Simulation summary

With r2SCAN on r2SCAN+rVV10 geometries, we obtain for a free-standing ZrO2 slab (parent phase: tetragonal P42/nmc, orientation: (100), cation layers: 8) (3 oxygen per 37 Å² of each face exchanged for 2 fluorine apiece, indices for lattice parameters 3.6, 3.6 and 5.2 Å) (remark: not checked against measurements) a parent-crystal ΔE vs. bulk monoclinic (P21/c) of 79.8 meV per cation.